Compound	Space group	Theory	Formation enthalpy [eV atom⁻¹]
La3CuSiS7	P63	r2SCAN	-1.90
orthorhombic NiLa4C	Cmcm, orthorhombic	r2SCAN	-0.11